Relaxed structures from a DFT study of N on O's site near the interface of Al2O3 on Al0.25Ga0.75N(0001)

They can include metastable forms and reference structures, such as a clean host or a free molecule. Learned potentials proposed many of the starting structures, and made any amorphous part.

A periodic cell (Al71Ga56H4N76O78, charge +2, net moment 1 μB), relaxed in HSE06:
285
Lattice="11.4785 0 0 -0.4415 11.47 0 -0.3357 -0.4538 23.5157" pbc="T T T"
N 3.471 0.866 0.026
N 5.543 3.172 0.033
N 2.502 3.998 0.135
N 10.924 4.79 0.145
N 7.803 5.487 0.06
N 0.78 10.074 0.068
N 0.342 1.675 0.206
N 8.707 2.397 0.165
N 4.682 6.283 0.207
N 6.891 8.59 0.179
N 6.517 0.159 0.319
N 1.711 7.074 0.294
N 10.006 7.837 0.344
N 3.92 9.317 0.256
N 9.091 10.916 0.328
Al 5.153 1.442 0.739
Ga 2.167 2.17 0.736
Ga 7.328 3.708 0.7
Ga 10.464 2.993 0.772
Ga 4.292 4.46 0.784
Ga 1.201 5.253 0.832
Ga 9.54 5.994 0.827
Ga 6.51 6.765 0.786
Ga 2.544 10.61 0.779
Ga 10.937 11.332 0.811
Al 8.265 0.713 0.89
Al 3.462 7.568 0.866
Ga 0.33 8.34 0.866
Ga 8.637 9.094 0.912
Al 5.641 9.832 0.865
N 5.171 1.389 2.675
N 2.157 2.163 2.705
N 10.518 2.962 2.716
N 7.393 3.721 2.686
N 4.316 4.485 2.731
N 6.518 6.793 2.736
N 3.399 7.554 2.745
N 5.655 9.884 2.747
N 2.552 10.66 2.731
N 10.95 11.363 2.749
N 8.24 0.676 2.761
N 1.239 5.296 2.774
N 9.605 6.005 2.771
N 0.391 8.298 2.801
N 8.72 9.085 2.822
Al 6.504 0.175 3.339
Al 3.446 0.924 3.342
Ga 8.735 2.468 3.35
Ga 5.637 3.188 3.327
Ga 0.372 1.688 3.357
Ga 2.553 3.968 3.353
Ga 10.95 4.74 3.387
Ga 7.827 5.497 3.363
Ga 4.752 6.278 3.364
Al 1.686 7.04 3.384
Ga 10.067 7.8 3.387
Ga 6.95 8.574 3.407
Ga 3.87 9.358 3.359
Ga 0.81 10.107 3.401
Ga 9.167 10.885 3.391
N 6.545 0.17 5.238
N 3.43 0.892 5.26
N 0.346 1.714 5.314
N 8.807 2.469 5.303
N 5.666 3.21 5.282
N 2.575 3.972 5.302
N 10.956 4.701 5.346
N 7.835 5.537 5.314
N 4.817 6.308 5.322
N 1.697 7.03 5.28
N 10.065 7.831 5.339
N 3.866 9.377 5.309
N 0.854 10.119 5.344
N 9.202 10.835 5.339
N 7.012 8.556 5.354
Ga 8.313 0.673 5.91
Ga 5.206 1.422 5.894
Ga 2.13 2.192 5.945
Al 10.531 2.946 5.928
Ga 7.442 3.722 5.904
Ga 4.347 4.501 5.901
Ga 1.259 5.251 5.942
Ga 9.632 6.019 5.916
Al 6.557 6.803 5.906
Ga 3.457 7.575 5.93
Ga 0.385 8.32 5.931
Al 8.761 9.083 5.915
Ga 5.661 9.862 5.912
Al 2.582 10.626 5.921
Ga -0.058 -0.089 5.951
N 5.216 1.441 7.846
N 10.546 2.889 7.837
N 6.584 6.807 7.794
N 8.801 9.101 7.81
N 2.622 10.605 7.824
N 0.003 -0.059 7.912
N 8.336 0.697 7.866
N 2.12 2.239 7.936
N 7.488 3.685 7.855
N 4.32 4.494 7.853
N 1.316 5.228 7.921
N 9.673 6.005 7.867
N 3.481 7.616 7.897
N 0.42 8.307 7.885
N 5.64 9.869 7.863
Al 8.799 2.433 8.44
Ga 5.684 3.228 8.426
Ga 10.986 4.695 8.448
Ga 7.879 5.505 8.43
Ga 4.82 6.296 8.42
Ga 7.019 8.615 8.429
Ga 6.561 0.187 8.485
Ga 3.459 0.917 8.488
Al 0.389 1.687 8.506
Al 2.623 3.986 8.5
Ga 1.732 7.036 8.529
Ga 10.119 7.811 8.452
Al 3.915 9.38 8.467
Ga 0.872 10.089 8.522
Ga 9.248 10.887 8.473
N 8.841 2.439 10.33
N 4.865 6.28 10.348
N 6.539 0.205 10.446
N 5.677 3.265 10.367
N 10.979 4.651 10.413
N 7.87 5.505 10.381
N 10.155 7.787 10.399
N 7.029 8.701 10.376
N 3.935 9.425 10.372
N 9.301 10.886 10.42
N 3.454 0.892 10.465
N 0.39 1.688 10.459
N 2.705 4.015 10.459
N 0.936 10.043 10.504
N 1.766 7.005 10.554
Ga 7.482 3.681 10.913
Ga 9.666 5.987 10.917
Ga 5.215 1.508 11
Ga 2.174 2.219 10.995
Al 10.519 2.904 10.992
Al 4.481 4.561 10.979
Ga 1.26 5.192 11.001
Ga 6.613 6.873 10.964
Ga 3.594 7.609 10.954
Ga 8.846 9.117 10.974
Al 5.683 9.917 10.975
Ga 0.026 -0.153 11.103
Ga 8.355 0.665 11.076
Ga 0.414 8.261 11.134
Al 2.639 10.612 11.109
H 8.385 0.552 12.611
O 7.43 3.235 12.747
O 6.805 7.385 12.739
O 4.118 7.546 12.725
O 5.478 9.953 12.735
O 4.86 2.037 12.832
O 10.499 2.896 12.821
O 4.899 4.753 12.755
N 9.208 6.276 12.756
O 9.258 9.07 12.831
O 0.847 4.997 12.908
O 2.714 10.842 12.917
O -0.097 10.888 12.946
O 2.011 2.393 12.956
O 0.311 7.943 13.116
O 8.72 5.276 13.492
Al 0.611 3.326 13.596
Al 5.827 3.382 13.62
Al 8.334 7.786 13.58
Al 4.252 6.107 13.716
Al 5.502 8.353 13.683
Al 8.931 3.073 13.809
Al 10.77 9.432 13.837
Al 4.295 10.744 13.82
Al 3.473 2.152 13.944
Al 0.97 6.466 13.878
Al 1.702 -0.184 14.174
O 2.667 6.202 14.456
O 8.786 1.429 14.626
O 5.603 0.479 14.816
O 7.065 8.633 14.771
O 4.269 3.466 14.889
O 5.326 6.807 14.87
O 4.334 9.321 14.869
O 3.142 0.752 15.009
O 0.487 0.893 15.036
O 6.921 3.081 15.119
O 9.378 7.349 15.083
O 0.78 9.785 15.101
O 9.561 10.228 15.111
Al 10.215 0.514 15.236
O 9.76 4.018 15.17
O 0.861 3.388 15.342
Al 8.981 5.62 15.289
Al 7.139 1.156 15.403
O 0.542 6.089 15.634
Al 8.059 9.637 15.851
O 7.401 5.698 16.097
Al 6.54 7.319 16.091
Al -0.296 4.539 16.186
Al 2.255 6.343 16.167
Al 4.531 0.797 16.355
O 7.318 11.11 16.377
Al 3.974 9.028 16.538
Al 0.594 1.936 16.584
Al 4.107 3.85 16.622
Al 7.087 3.999 16.627
O 2.394 8.064 16.627
Al 0.95 9.197 16.739
O 10.358 1.293 16.789
O 6.199 1.451 17
O 9.859 5.726 16.966
Al 9.579 7.504 17.005
O 7.965 8.284 17.022
O 3.749 2.236 17.197
O 2.974 5.127 17.192
O 5.243 7.94 17.219
O 10.808 8.74 17.299
O 3.942 10.68 17.268
O 5.606 4.316 17.462
O -0.154 3.436 17.559
O 8.477 3.689 17.682
Al 7.144 0.328 17.915
O 1.483 1.325 18.036
Al 9.614 2.364 17.956
O 1.523 9.817 18.328
O 8.477 1.118 18.639
Al 9.012 5.238 18.634
Al 3.233 2.216 18.901
O 9.635 7.171 18.914
Al 4.985 7.581 18.946
Al 10.239 9.233 19.001
O 5.873 10.725 19.048
Al 1.492 -0.088 19.124
O 2.064 3.604 19.225
O 1.508 6.574 19.183
O 3.66 8.734 19.195
O 8.643 10.039 19.205
Al 4.051 10.566 19.214
O -0.668 10.934 19.176
Al 5.719 4.547 19.298
Al 2.772 5.262 19.252
O 4.477 5.93 19.276
Al 0.238 3.385 19.371
O 3.356 0.495 19.487
O 10.531 2.076 19.48
O 10.588 4.866 19.496
Al 1.87 8.381 19.499
Al 9.813 0.397 19.582
O 7.443 5.103 19.577
O 4.709 3.114 19.654
Al 7.065 9.605 19.708
Al -0.294 6.604 19.753
O 6.423 8.019 19.783
O 0.07 8.445 19.965
O 1.546 -0.386 21.022
O 6.688 2.021 21.244
O 0.493 3.551 21.227
O 2.928 5.088 21.176
O 3.941 10.497 21.179
O 9.251 0.528 21.293
O 2.01 8.536 21.318
O 5.711 4.704 21.353
O 3.299 2.173 21.453
Al 5.164 2.793 21.496
O 8.897 3.777 21.48
O 10.75 6.29 21.485
O 7.192 9.669 21.476
Al 3.131 0.342 21.576
Al 7.541 5.042 21.555
O 7.961 6.839 21.596
O 4.768 7.551 21.573
O 9.972 9.188 21.622
Al 0.437 9.492 21.652
Al 8.302 2.041 21.796
Al 2.181 3.561 21.778
Al 10.545 4.466 21.773
Al 6.572 7.993 21.756
Al 4.378 5.823 21.87
Al 3.617 8.904 21.916
Al 9.559 7.464 22.047
Al 8.7 10.391 22.029
H -0.002 1.201 22.703
H 6.213 -0.318 22.811
H 1.353 6.64 22.792

A periodic cell (Al71Ga56H4N76O78, charge +2, net moment 1 μB), relaxed in HSE06:
285
Lattice="11.4785 0 0 -0.4415 11.47 0 -0.3357 -0.4538 23.5157" pbc="T T T"
N 3.472 0.872 0.025
N 5.545 3.174 0.033
N 2.502 3.997 0.13
N 10.925 4.788 0.149
N 7.804 5.487 0.062
N 0.779 10.078 0.073
N 0.34 1.676 0.209
N 8.705 2.398 0.169
N 4.68 6.282 0.205
N 6.889 8.589 0.178
N 6.517 0.16 0.318
N 1.71 7.075 0.294
N 10.007 7.838 0.34
N 3.918 9.319 0.253
N 9.089 10.915 0.327
Al 5.155 1.447 0.738
Ga 2.166 2.172 0.736
Ga 7.327 3.71 0.702
Ga 10.462 2.992 0.776
Ga 4.293 4.459 0.782
Ga 1.204 5.252 0.831
Ga 9.54 5.995 0.827
Ga 6.509 6.764 0.785
Ga 2.546 10.614 0.777
Ga 10.934 11.333 0.813
Al 8.264 0.714 0.891
Al 3.462 7.568 0.863
Ga 0.33 8.341 0.867
Ga 8.636 9.093 0.91
Al 5.64 9.833 0.862
N 5.172 1.393 2.675
N 2.156 2.166 2.706
N 10.517 2.964 2.72
N 7.395 3.724 2.69
N 4.316 4.487 2.732
N 6.519 6.795 2.736
N 3.399 7.556 2.744
N 5.656 9.888 2.747
N 2.552 10.664 2.73
N 8.241 0.679 2.764
N 1.24 5.298 2.774
N 9.607 6.009 2.772
N 0.391 8.301 2.801
N 8.721 9.088 2.821
N 10.948 11.366 2.752
Al 6.505 0.178 3.341
Al 3.448 0.928 3.342
Ga 5.639 3.191 3.327
Ga 0.371 1.691 3.36
Ga 8.735 2.471 3.356
Ga 2.554 3.971 3.354
Ga 10.95 4.743 3.388
Ga 7.829 5.501 3.364
Ga 4.753 6.28 3.363
Al 1.686 7.042 3.384
Ga 10.067 7.804 3.388
Ga 6.95 8.577 3.407
Ga 3.871 9.361 3.356
Ga 0.81 10.112 3.401
Ga 9.165 10.888 3.394
N 6.547 0.176 5.241
N 3.434 0.898 5.26
N 0.344 1.719 5.319
N 8.808 2.475 5.311
N 5.672 3.215 5.283
N 2.576 3.975 5.304
N 10.956 4.706 5.348
N 7.838 5.544 5.316
N 4.82 6.312 5.321
N 1.696 7.034 5.28
N 10.064 7.838 5.341
N 3.867 9.382 5.307
N 0.854 10.126 5.345
N 9.2 10.84 5.345
N 7.014 8.562 5.356
Ga 8.315 0.68 5.916
Ga 5.209 1.43 5.897
Ga 2.131 2.194 5.944
Al 10.532 2.954 5.937
Ga 7.445 3.732 5.911
Ga 4.351 4.504 5.898
Ga 1.258 5.254 5.944
Ga 9.635 6.026 5.919
Al 6.56 6.808 5.907
Ga 3.457 7.58 5.925
Ga 0.385 8.326 5.931
Al 8.762 9.088 5.922
Ga 5.661 9.867 5.91
Al 2.582 10.631 5.919
Ga -0.059 -0.084 5.956
N 4.328 4.495 7.848
N 6.589 6.814 7.797
N 8.802 9.109 7.821
N 2.623 10.611 7.822
N -0.002 -0.052 7.92
N 8.338 0.71 7.878
N 5.223 1.452 7.851
N 2.121 2.236 7.933
N 10.548 2.902 7.851
N 7.494 3.705 7.865
N 1.315 5.228 7.923
N 9.678 6.016 7.869
N 3.483 7.62 7.889
N 0.419 8.316 7.884
N 5.64 9.875 7.861
Al 8.798 2.45 8.448
Ga 5.695 3.239 8.437
Ga 7.892 5.525 8.443
Ga 4.82 6.3 8.41
Ga 7.017 8.622 8.431
Ga 6.56 0.191 8.486
Ga 3.465 0.921 8.487
Al 0.389 1.694 8.512
Al 2.63 3.982 8.487
Ga 10.984 4.711 8.469
Ga 1.731 7.042 8.521
Ga 10.122 7.817 8.462
Al 3.914 9.384 8.462
Ga 0.872 10.096 8.524
Ga 9.246 10.896 8.485
N 8.835 2.468 10.341
N 4.861 6.28 10.334
N 6.539 0.202 10.447
N 5.707 3.279 10.387
N 2.725 3.997 10.428
N 10.972 4.68 10.442
N 7.892 5.549 10.405
N 10.158 7.801 10.411
N 7.02 8.706 10.381
N 3.93 9.427 10.364
N 9.288 10.898 10.443
N 3.471 0.894 10.465
N 0.388 1.698 10.469
N 1.764 7.007 10.528
N 0.934 10.056 10.502
Ga 7.504 3.732 10.934
Ga 3.581 7.607 10.935
Ga 5.229 1.515 11.001
Ga 2.185 2.213 10.989
Al 10.519 2.922 11
Al 4.481 4.563 10.974
Ga 1.294 5.183 10.975
Ga 9.664 6.024 10.982
Ga 6.594 6.882 10.957
Ga 8.836 9.118 10.976
Al 5.671 9.916 10.978
Ga 0.024 -0.151 11.12
Ga 8.346 0.686 11.061
Ga 0.429 8.27 11.147
Al 2.639 10.615 11.105
H 8.324 0.698 12.602
O 4.861 4.76 12.748
O 6.785 7.343 12.742
O 4.087 7.529 12.702
O 5.454 9.922 12.737
O 4.932 2.045 12.839
O 10.491 2.878 12.834
O 7.522 3.519 12.827
O 1.056 4.889 12.842
O 9.223 8.998 12.828
N 9.33 6.199 12.94
O 2.698 10.835 12.912
O 2.039 2.303 12.956
O -0.131 10.859 12.957
O 0.331 7.957 13.088
Al 0.648 3.28 13.543
Al 5.832 3.433 13.633
Al 8.242 7.796 13.625
O 10.344 5.88 13.738
Al 4.148 6.092 13.707
Al 5.439 8.314 13.68
Al 8.921 2.936 13.839
Al 0.802 6.363 13.85
Al 4.264 10.703 13.825
Al 3.518 2.11 13.939
Al 10.746 9.384 13.852
Al 1.68 -0.209 14.18
O 2.572 6.221 14.435
O 8.757 1.342 14.639
O 5.572 0.425 14.819
O 6.981 8.622 14.781
O 4.263 3.47 14.868
O 5.239 6.783 14.86
O 4.27 9.282 14.863
O 3.13 0.73 15.015
O 0.469 0.841 15.067
O 6.875 2.983 15.118
O 9.53 4.038 15.123
O 0.753 9.756 15.111
O 9.53 10.201 15.104
Al 9.109 5.775 15.178
O 9.302 7.573 15.153
Al 10.199 0.461 15.266
O 0.723 3.346 15.293
Al 7.095 1.093 15.429
O 0.514 6.016 15.671
O 7.432 5.723 15.83
Al 8.046 9.568 15.861
Al 2.216 6.314 16.149
Al 6.478 7.29 16.063
Al -0.386 4.501 16.157
Al 4.505 0.758 16.367
O 7.317 11.057 16.394
Al 7.182 4.06 16.495
Al 3.922 8.99 16.535
Al 0.558 1.917 16.579
Al 4.156 3.856 16.606
O 2.345 8.034 16.652
O 10.321 1.285 16.796
Al 0.915 9.175 16.75
O 9.815 5.757 16.911
O 6.157 1.365 17.018
Al 9.511 7.528 17.074
O 7.865 8.249 17.08
O 3.755 2.245 17.178
O 2.998 5.117 17.173
O 5.194 7.902 17.208
O 10.759 8.758 17.334
O 3.904 10.64 17.273
O 5.694 4.351 17.386
O -0.191 3.425 17.539
O 8.476 3.714 17.666
Al 7.141 0.284 17.925
O 1.469 1.327 18.025
Al 9.582 2.366 17.96
O 1.495 9.809 18.337
O 8.452 1.118 18.646
Al 9.015 5.239 18.641
Al 3.239 2.222 18.879
O 9.608 7.119 18.924
Al 4.974 7.567 18.94
Al 10.259 9.279 19.026
Al 1.499 -0.08 19.124
O 5.866 10.682 19.051
O 2.058 3.598 19.208
Al 5.746 4.539 19.24
Al 2.779 5.251 19.229
O 1.508 6.562 19.188
O 3.648 8.717 19.207
O 8.646 10.039 19.203
Al 4.043 10.548 19.209
O -0.667 10.966 19.206
O 4.49 5.908 19.257
Al 0.234 3.379 19.356
O 3.355 0.496 19.471
O 10.507 2.088 19.48
O 10.599 4.858 19.474
Al 1.861 8.367 19.498
Al 9.798 0.413 19.591
O 4.721 3.124 19.614
O 7.449 5.096 19.58
Al -0.295 6.589 19.749
Al 7.071 9.567 19.692
O 6.415 7.99 19.782
O 0.057 8.428 19.963
O 1.554 -0.383 21.026
O 6.685 2.02 21.24
O 0.493 3.543 21.22
O 2.933 5.079 21.164
O 3.934 10.495 21.174
O 9.242 0.528 21.3
O 1.999 8.534 21.32
O 3.315 2.179 21.439
O 5.712 4.695 21.356
Al 5.168 2.807 21.479
O 8.898 3.774 21.481
O 10.743 6.276 21.48
O 7.198 9.651 21.463
Al 3.138 0.346 21.576
Al 7.538 5.037 21.553
O 7.96 6.834 21.598
O 4.761 7.544 21.573
O 9.974 9.19 21.618
Al 0.441 9.498 21.661
Al 8.297 2.042 21.801
Al 2.183 3.56 21.771
Al 10.547 4.455 21.78
Al 6.567 7.983 21.755
Al 4.379 5.813 21.865
Al 3.611 8.9 21.91
Al 9.56 7.46 22.041
Al 8.694 10.386 22.027
H -0.004 1.203 22.706
H 6.212 -0.315 22.81
H 1.352 6.641 22.791

A periodic cell (Al71Ga56H4N76O78, charge +1), relaxed in HSE06:
285
Lattice="11.4785 0 0 -0.4415 11.47 0 -0.3357 -0.4538 23.5157" pbc="T T T"
N 3.473 0.874 0.02
N 5.548 3.175 0.034
N 2.504 3.999 0.122
N 10.928 4.79 0.136
N 7.808 5.489 0.062
N 0.782 10.08 0.068
N 0.341 1.677 0.205
N 8.707 2.398 0.164
N 4.682 6.284 0.202
N 6.892 8.591 0.179
N 3.921 9.322 0.25
N 6.518 0.161 0.318
N 1.713 7.077 0.29
N 10.011 7.84 0.34
N 9.09 10.917 0.322
Al 5.156 1.449 0.734
Ga 2.167 2.175 0.73
Ga 7.328 3.712 0.697
Ga 10.463 2.997 0.769
Ga 4.294 4.461 0.776
Ga 1.204 5.253 0.822
Ga 9.544 5.996 0.821
Ga 6.511 6.764 0.782
Ga 2.547 10.616 0.772
Ga 10.935 11.334 0.808
Al 8.267 0.715 0.888
Al 3.465 7.57 0.859
Ga 0.333 8.345 0.863
Ga 8.639 9.094 0.907
Al 5.642 9.834 0.861
N 5.17 1.393 2.673
N 2.154 2.167 2.702
N 10.515 2.966 2.714
N 7.394 3.724 2.687
N 4.314 4.488 2.729
N 6.518 6.796 2.734
N 3.397 7.557 2.741
N 5.655 9.888 2.746
N 2.549 10.665 2.727
N 10.946 11.367 2.75
N 8.24 0.68 2.762
N 1.238 5.3 2.768
N 9.606 6.009 2.768
N 0.39 8.302 2.799
N 8.72 9.088 2.819
Al 6.503 0.179 3.339
Al 3.444 0.929 3.34
Ga 5.638 3.192 3.325
Ga 0.368 1.693 3.359
Ga 8.734 2.473 3.356
Ga 2.55 3.973 3.353
Ga 10.949 4.744 3.388
Ga 7.828 5.501 3.363
Ga 4.752 6.281 3.362
Al 1.683 7.043 3.384
Ga 10.066 7.803 3.388
Ga 6.95 8.576 3.408
Ga 3.868 9.362 3.355
Ga 0.807 10.111 3.402
Ga 9.164 10.887 3.396
N 6.543 0.176 5.239
N 3.427 0.897 5.257
N 0.337 1.721 5.317
N 8.804 2.476 5.311
N 5.667 3.215 5.28
N 2.568 3.977 5.302
N 10.95 4.706 5.345
N 7.834 5.543 5.313
N 4.816 6.313 5.319
N 1.688 7.034 5.28
N 10.059 7.835 5.338
N 3.862 9.382 5.304
N 0.848 10.123 5.345
N 9.196 10.837 5.346
N 7.011 8.56 5.356
Ga 8.31 0.679 5.919
Ga 5.202 1.429 5.897
Ga 2.124 2.195 5.947
Al 10.527 2.958 5.945
Ga 7.44 3.733 5.917
Ga 4.344 4.504 5.899
Ga 9.63 6.024 5.927
Al 6.557 6.805 5.912
Ga 3.451 7.579 5.927
Ga 0.374 8.324 5.943
Al 8.761 9.083 5.931
Ga 5.657 9.866 5.911
Al 2.576 10.63 5.921
Ga -0.064 -0.084 5.96
Ga 1.249 5.254 5.954
N 5.212 1.451 7.848
N 4.316 4.494 7.844
N 6.585 6.807 7.799
N 8.802 9.099 7.827
N 2.613 10.609 7.821
N -0.008 -0.051 7.918
N 8.331 0.707 7.876
N 2.11 2.237 7.93
N 10.54 2.908 7.857
N 7.486 3.704 7.867
N 1.301 5.229 7.929
N 9.669 6.012 7.869
N 3.475 7.62 7.886
N 0.402 8.312 7.895
N 5.633 9.874 7.858
Ga 5.684 3.239 8.439
Ga 4.814 6.298 8.412
Ga 7.012 8.619 8.434
Ga 6.552 0.191 8.487
Ga 3.452 0.921 8.491
Al 0.378 1.696 8.52
Al 8.79 2.448 8.456
Al 2.618 3.984 8.493
Ga 10.966 4.719 8.506
Ga 7.893 5.522 8.468
Ga 1.723 7.043 8.532
Ga 10.11 7.795 8.507
Al 3.906 9.384 8.463
Ga 0.861 10.093 8.533
Ga 9.241 10.89 8.489
N 8.824 2.462 10.344
N 4.851 6.278 10.331
N 6.526 0.204 10.444
N 5.687 3.276 10.381
N 2.712 3.998 10.423
N 7.882 5.537 10.419
N 7.013 8.704 10.374
N 3.922 9.43 10.361
N 9.284 10.893 10.437
N 3.452 0.894 10.463
N 0.374 1.699 10.47
N 10.955 4.688 10.473
N 1.759 7.015 10.526
N 10.137 7.761 10.454
N 0.922 10.053 10.504
Ga 7.485 3.724 10.943
Ga 3.574 7.609 10.94
Ga 5.211 1.515 11.004
Ga 2.169 2.219 11
Al 10.505 2.926 11.011
Al 4.466 4.563 10.979
Ga 1.285 5.194 10.989
Ga 6.589 6.875 10.958
Ga 8.832 9.113 10.987
Al 5.668 9.913 10.971
Ga 0.016 -0.151 11.13
Ga 8.339 0.678 11.064
Al 2.627 10.614 11.109
Ga 9.62 5.991 11.157
Ga 0.412 8.263 11.167
H 8.324 0.65 12.602
O 4.841 4.763 12.749
O 6.822 7.336 12.727
O 4.109 7.534 12.695
O 5.471 9.916 12.726
O 4.889 2.045 12.832
O 10.474 2.898 12.838
O 7.466 3.44 12.81
O 1.116 4.919 12.843
O 9.223 9.045 12.828
O 2.706 10.839 12.912
O 2.006 2.317 12.959
O -0.123 10.879 12.963
N 9.245 6.046 13.081
O 0.343 7.995 13.09
Al 0.625 3.339 13.535
Al 5.803 3.421 13.634
Al 8.337 7.735 13.575
Al 4.132 6.103 13.712
Al 5.485 8.301 13.67
Al 8.894 2.96 13.834
Al 4.278 10.689 13.808
Al 3.485 2.121 13.939
O 10.486 5.832 13.874
Al 0.753 6.383 13.894
Al 10.748 9.392 13.855
Al 1.678 -0.196 14.192
O 2.565 6.25 14.453
O 8.747 1.342 14.617
O 5.567 0.422 14.802
O 7.007 8.598 14.76
O 4.242 3.475 14.864
O 5.243 6.781 14.854
O 4.294 9.278 14.852
O 3.119 0.746 15.022
Al 9.085 5.758 15.045
O 0.469 0.855 15.077
O 6.839 2.973 15.119
O 0.777 9.768 15.118
O 9.557 10.221 15.103
O 9.421 3.988 15.191
O 9.339 7.611 15.153
Al 10.195 0.481 15.255
O 0.674 3.374 15.282
Al 7.095 1.084 15.411
O 7.438 5.742 15.817
O 0.556 6.036 15.777
Al 8.078 9.544 15.822
Al 6.502 7.293 16.043
Al 11.049 4.542 16.148
Al 2.246 6.317 16.173
Al 4.511 0.756 16.353
O 7.329 11.035 16.365
Al 7.247 4.074 16.455
Al 3.947 8.99 16.52
Al 0.541 1.946 16.57
Al 4.197 3.856 16.603
O 2.38 8.043 16.67
Al 0.938 9.17 16.747
O 10.31 1.3 16.79
O 9.787 5.75 16.899
O 6.162 1.336 17.008
Al 9.534 7.518 17.017
O 7.888 8.254 17.077
O 3.775 2.248 17.173
O 3.046 5.119 17.192
O 5.216 7.906 17.202
O 10.785 8.749 17.325
O 3.909 10.637 17.264
O 5.741 4.345 17.37
O -0.2 3.443 17.536
O 8.465 3.711 17.707
Al 7.158 0.255 17.897
O 1.468 1.345 18.022
Al 9.576 2.37 17.962
O 1.513 9.813 18.341
O 8.456 1.099 18.638
Al 9.023 5.253 18.621
Al 3.239 2.225 18.863
O 9.634 7.136 18.916
Al 4.99 7.568 18.928
Al 10.26 9.255 19.004
O 5.874 10.671 19.039
Al 1.498 -0.076 19.111
O 2.064 3.601 19.21
Al 5.77 4.538 19.208
Al 2.8 5.251 19.212
O 1.525 6.564 19.192
O 3.665 8.716 19.219
O 8.656 10.033 19.218
Al 4.048 10.549 19.192
O -0.663 10.953 19.189
Al 0.235 3.38 19.341
O 4.514 5.91 19.263
O 3.36 0.501 19.465
O 10.51 2.084 19.477
O 10.599 4.861 19.489
Al 1.875 8.37 19.494
Al 9.805 0.403 19.579
O 4.727 3.136 19.605
O 7.459 5.115 19.588
Al -0.283 6.594 19.743
Al 7.078 9.562 19.687
O 6.423 7.986 19.788
O 0.069 8.436 19.967
O 1.554 -0.375 21.021
O 6.686 2.016 21.241
O 0.498 3.539 21.214
O 2.943 5.081 21.16
O 3.941 10.503 21.172
O 9.25 0.529 21.295
O 2.008 8.541 21.32
O 3.326 2.183 21.436
O 5.721 4.691 21.368
Al 5.174 2.816 21.466
O 8.899 3.773 21.481
Al 7.543 5.042 21.541
O 10.757 6.284 21.48
O 7.198 9.655 21.462
Al 3.143 0.351 21.563
O 7.969 6.838 21.604
O 4.77 7.546 21.583
O 9.98 9.191 21.625
Al 0.444 9.5 21.647
Al 8.301 2.041 21.793
Al 2.189 3.563 21.757
Al 10.551 4.459 21.756
Al 6.573 7.985 21.752
Al 4.388 5.814 21.857
Al 3.62 8.905 21.902
Al 9.569 7.462 22.039
Al 8.697 10.387 22.02
H -0.004 1.203 22.702
H 6.213 -0.314 22.81
H 1.353 6.646 22.788
